Computed values

At the v2-sregTM level, ReMo₃S₆Se₂ in Imm2, orthorhombic shows a density of states within about 0.4 eV of the Fermi level of 0.278 states/eV per atom. At the DFT (PBEsol) level, ZnCoSc in P31m, trigonal shows a density of states within about 0.4 eV of the Fermi level of 0.756 states/eV per atom. According to hybrid DFT (HSE06), substitutional gold on the cobalt site (Au(Co)) in Al₈CuCoRu₆ in P4/mmm, tetragonal (1 out of 4) has a density of states within about 0.4 eV of the Fermi level of 0.312 states/eV per atom. According to r²SCAN+SOC, Cu substituting for Zn in Nb6WZn in I4/mmm (1 in 4) has a density of states within about 0.4 eV of the Fermi level of 0.955 states/eV per atom. At the vdW-DF2 level, GaZn₃Sr in I4mm, tetragonal shows a density of states within about 0.4 eV of the Fermi level of 0.442 states/eV per atom. According to hybrid DFT (HSE06), Sn₃YLa₄ in I4/mcm, tetragonal has a density of states within about 0.4 eV of the Fermi level of 0.861 states/eV per atom. According to TM, Zr3Ta2AlC2 in P3m1 has a density of states within about 0.4 eV of the Fermi level of 0.635 states/eV per atom. According to DFT (r2SCAN), substitutional bismuth on the tantalum site (Bi(Ta)) (3-fold site) in NbTa₂N₃ in P6̄, hexagonal (1 out of 12) has a density of states within about 0.4 eV of the Fermi level of 0.141 states/eV per atom. According to r²SCAN+SOC, YPtSi in Pnma has a density of states within about 0.4 eV of the Fermi level of 0.372 states/eV per atom. At the hybrid DFT (HSE06) level, Sn₄Ge₁₁Si in P3m1, trigonal shows a density of states within about 0.4 eV of the Fermi level of 0.064 states/eV per atom. At the DFT-LDA level, Pt₃Mo in P6₃/mmc, hexagonal shows a density of states within about 0.4 eV of the Fermi level of 0.832 states/eV per atom. At the mBEEF level, substitutional bismuth on the tin site (Bi(Sn)) in SnCu₂ in P4/nmm, tetragonal (1 out of 8) shows a density of states within about 0.4 eV of the Fermi level of 0.307 states/eV per atom. According to optB88-vdW, substitutional cobalt on the nickel site (Co(Ni)) in Ni₄TiHf in F4̄3m, cubic (1 out of 16) has a density of states within about 0.4 eV of the Fermi level of 1.139 states/eV per atom. According to DFT (r2SCAN), the neutral germanium vacancy (V(Ge)) in MoGeO₄ in I4₁md, tetragonal (24-atom host supercell) has a density of states within about 0.4 eV of the Fermi level of 0.128 states/eV per atom, a spin polarisation near the Fermi level of 79.80 %, a net spin moment of the cell of 4 μB and a largest spin moment on one atom of 1.161 μB. At the DFT (PBEsol) level, WZrGe in Pnma, orthorhombic shows a density of states within about 0.4 eV of the Fermi level of 0.413 states/eV per atom. At the hybrid DFT (HSE06) level, substitutional mercury on the gallium site (Hg(Ga)) in Ga₂Ti₃O in P4₁32, cubic (1 out of 8) shows a density of states within about 0.4 eV of the Fermi level of 0.309 states/eV per atom. According to vdW-DF3-opt2, a neutral Cu interstitial in La5YSb6 in C2/m (36-atom cell) has a density of states within about 0.4 eV of the Fermi level of 0.177 states/eV per atom. At the r²SCAN-L level, Nb₃Ta₅C₂N₂ in P3m1, trigonal shows a density of states within about 0.4 eV of the Fermi level of 0.388 states/eV per atom. According to hybrid DFT (HSE06), substitutional bismuth on the antimony site (Bi(Sb)) in MgBa₂SbO₆ in Fm3̄m, cubic (1 out of 4) has a density of states within about 0.4 eV of the Fermi level of 0.547 states/eV per atom. At the MS0 level, Sc₆GeTe₃S₂ in C2, monoclinic shows a density of states within about 0.4 eV of the Fermi level of 0.467 states/eV per atom. According to DFT (PBEsol), neutral interstitial scandium (Scᵢ) in RuScBa₂O₆ in Fm3̄m, cubic (30-atom host supercell) (remark: not the ground state; doubtful: the moment doesn't fit the electron count, so bands are partly filled on this k-mesh) has a density of states within about 0.4 eV of the Fermi level of 0.270 states/eV per atom, a spin polarisation near the Fermi level of -2.83 %, a net spin moment of the cell of 4.311 μB and a largest spin moment on one atom of 1.434 μB. According to DFT (PBEsol), Ir₇Mo in Fm3̄m, cubic has a density of states within about 0.4 eV of the Fermi level of 0.777 states/eV per atom. At the r²SCAN+SOC level, the neutral silver vacancy (V(Ag)) in Ag₂LaSrGe₂ in P3̄m1, trigonal (24-atom host supercell) shows a density of states within about 0.4 eV of the Fermi level of 0.611 states/eV per atom. At the hybrid DFT (HSE06) level, a neutral Ni-on-Bi antisite in Ni2In2Bi in P3m1 (30-atom cell) shows a density of states within about 0.4 eV of the Fermi level of 0.363 states/eV per atom.